Calculated properties

[ωB97X-D3(BJ)] transition state of the gas-phase protolysis Ta((CH3)3CN)(N(CH3)2)3 + (CH3)3CNH2 → Ta((CH3)3CNH)((CH3)3CN)(N(CH3)2)2 + HN(CH3)2, on the singlet surface: H-N distance (forming bond) = 1.30 Å, Mayer bond order of the incipient H···N bond = 0.42
[ωB97X-D3(BJ)] gas-phase reaction Mo(CO)5 + SiH3NHSiH3 → MoH(N(SiH3)2)(CO)5, second reactant: a molecular model of an imide bridge; surface modeled: silicon nitride (remark: the path may end in a higher isomer of the product): distance in the product between the formerly bonded H and N atoms = 3.76 Å, Mayer bond order between the formerly bonded H and N atoms in the product = 0.02, Mayer bond order (MBO) of the newly formed Mo–H bond in the product = 0.68